MACE-MPA-0 (machine-learned potential) predicts that WSr₂CO₆ [P1̄] has a lowest optical phonon frequency at Γ (imaginary shown as negative) of -511.9 cm-1.

r²SCAN+D3(BJ) gives O1-nickel(IV) oxide [P3̄m1] a lowest optical phonon frequency at Γ (imaginary shown as negative) of 531.2 cm-1, a directionally averaged lattice thermal conductivity κL at 300 K of 253.9 W/(m·K), a lattice thermal conductivity perpendicular to the c axis at 300 K of 378.7 W/(m·K), a phonon thermal conductivity along the c-axis at 300 K of 4.216 W/(m·K) and a mean phonon thermal conductivity κph at 300 K, excluding phonon-isotope scattering of 307.3 W/(m·K).

GGA-PBEsol gives ScRhPdCd [F-43m] a lowest optical phonon frequency at Γ (imaginary shown as negative) of 136.4 cm-1.

GGA-PBEsol predicts that LiHgBiF6 [P3] (+0.5% uniaxial strain along [0001]) has a lowest optical phonon frequency at Γ (imaginary shown as negative) of 55.67 cm-1, a mean high-frequency relative permittivity of 3.480, a long-wavelength index of refraction (isotropic average) of 1.865 and a birefringence (ne − no) of 0.045.

r²SCAN predicts that HgMn₃S₃Te [Pmm2] (lattice fixed to that of Mg₃HgS₃Te) has a lowest optical phonon frequency at Γ (imaginary shown as negative) of 20.88 cm-1.

GGA-PBEsol gives InAuTe₂ [P1] ((001) in-plane biaxial strain of -0.8%) a lowest optical phonon frequency at Γ (imaginary shown as negative) of 19.08 cm-1.

SOGGA predicts that YMg₂As₂ [P3̄m1] has a lowest optical phonon frequency at Γ (imaginary shown as negative) of 128.2 cm-1.

MACE-MPA-0+D3(BJ) (machine-learned potential) gives SrCa₂I₆ [P6̄2m] a lowest optical phonon frequency at Γ (imaginary shown as negative) of -69.69 cm-1.